Simulation summary

| Formula | System | Method | Remark | Mean energy of the second-lowest minority-spin Ce f level in the conduction band (above the valence band edge) [eV] | Bottom of the second-lowest minority-spin Ce f level in the conduction band (above the valence band edge) [eV] | Top of the second-lowest minority-spin Ce f level in the conduction band (above the valence band edge) [eV] | Filling of the second-lowest minority-spin Ce f level in the conduction band [%] | Share on Ce of the second-lowest minority-spin Ce f level in the conduction band [%] |
|---|---|---|---|---|---|---|---|---|
| Zn₂SnO₄ (P₄₁₂₂) containing 7.7×10²⁰ cm⁻³ substitutional Ce on Zn sites (3.12% site fraction) | periodic array of neutral dopants, site beside 4 O, at the undoped r2SCAN lattice, no spin-orbit coupling | r2SCAN | not checked against measurements; the relaxation didn't fully converge | 5.44 | 5.41 | 5.55 | 0.0 | 66 |